Calculated properties

Sr$_2$Mg$_3$Au$_4$Al [P-4m2, no. 115] by DFT (r2SCAN) -> minimum Mg–Au interatomic distance 2.65 Å, minimum Au–Al interatomic distance 2.66 Å, minimum Sr–Au interatomic distance 3.43 Å
Sc$_2$HfIr$_5$B$_2$ [P4/mbm, no. 127] by DFT (r2SCAN) -> position of the reflectivity dip 490 nm, reflectivity at the dip wavelength 46 %
RbNaMnCl$_4$ [P2$_1$/m, no. 11] by r²SCAN+U+rVV10 -> effective mass of electrons at an angle of 6° to the normal of the (100) plane 0.52 m0, effective electron mass in the b direction 0.54 m0, effective mass m$_n$* for electrons 6° away from the c axis 0.60 m0
Ga$_2$HfBr$_6$ [P-31m, no. 162] by r²SCAN+rVV10 shifted to the HSE06 gap -> static refractive index n(0) 2.18, high-frequency dielectric constant 4.73, n at 589 nm 2.34, birefringence in the long-wavelength limit 0.228, birefringence value (Δn) at λ = 589 nm 0.353, Abbe number V$_d$ 7.6
Rb3NaNp3S8 [R-3m] by hybrid DFT (HSE06) -> computed bandgap energy 2.31 eV
YMnSn$_2$ [Pbam, no. 55] by DFT (r2SCAN) -> mean Bader basin volume V$_{Bader}$ of Y 17.1 Å^3, mean Bader basin volume V$_{Bader}$ of Mn 15.5 Å^3, mean Bader basin volume V$_{Bader}$ of Sn 30.0 Å^3
ScB$_2$C [Pbam, no. 55] by DFT (r2SCAN) -> atomic volume 9.3 A^3/atom
Ba$_2$Mg$_2$As$_2$O [C2/m, no. 12] by DFT (r2SCAN) -> effective electron mass in the b direction 0.23 m0, m$_e$* (25° from [101]) 0.58 m0, m$_e$* (5° from [10−1]) 0.67 m0
KScCl$_4$ [Pbcn, no. 60] by r²SCAN+rVV10 -> ΔH$_f$ -2.46 eV atom⁻¹
Mn$_2$FeSe$_4$ [C2/m, no. 12] by DFT (r2SCAN) -> ΔH$_f$ -0.67 eV atom⁻¹
NbV2In [P4/mmm] by DFT (r2SCAN) -> real part of the relative permittivity at 633 nm 13, imaginary dielectric function ε$_2$(633 nm) 25
Co$_3$Ga$_4$ [R-3m, no. 166] by DFT (r2SCAN) -> density of states at the Fermi level 0.62 per eV per atom